Simulation summary

Crystal & Space group & System & Functional & Phonon frequency at which cumulative κ$_{lat}$ reaches 50% of the total [cm^-1] & Phonon frequency at which cumulative κ$_{lat}$ reaches 90% of the total [cm^-1] \\
\hline
Ba$_4$ZrO$_6$ & R$\bar{3}$c & at a temperature of 600 K & r2SCAN & 46 & 208 \\
Rb$_2$W$_3$O$_9$(TeO$_3$) & P31c & at a temperature of 300 K & r2SCAN & 62 & 292 \\
NaNdS$_2$ & R$\bar{3}$m & at a temperature of 600 K & r2SCAN & 65 & 115 \\
ZnCo$_2$SbO$_6$ & P1 & at a temperature of 600 K & r2SCAN+U & 66 & 177 \\